Formula, Space group, Case, Functional, Strain energy [meV atom⁻¹], Average in-plane stress (tensile positive) [GPa]
Tl2GeCl3I3, R3m, -1.5% biaxial strain in the (0001) plane, rev-vdW-DF2, 1.837, -0.532
In2GeHfO7, "Cm, #8", "(001) biaxial strain, ε∥ = +3%, ε⊥ = 0", DFT-PBE, 21.56, 7.328